{"compound": "diamond cubic Si", "system": "Pt at a substitutional site, charge +1, spin 1/2, about C3v symmetry, nucleus: Si with 3 Si at 2.35 to 2.36 Å and 1 Pt at 2.37 Å, with the most spin", "method": "HSE", "atomic spin population (Voronoi partitioning) [electrons]": 0.230, "l = 0 projected spin population in the atom's PAW sphere [electrons]": 0.011, "p contribution to the site's PAW-sphere spin magnetisation [electrons]": 0.090}